a single Mo adatom on Cu(100) by transition-state theory on RPBE with r2SCAN+rVV10's prefactor (remark: the same calculation in r2SCAN+rVV10 missed its lab check on barriers) -> single-path hopping rate in the most favourable direction at 25 °C 74000 s⁻¹, single-path hopping rate in the most favourable direction at 100 °C 2.4e+06 s⁻¹, single-path hopping rate in the most favourable direction at 250 °C 1.3e+08 s⁻¹, single-path hopping rate in the most favourable direction at 400 °C 1.2e+09 s⁻¹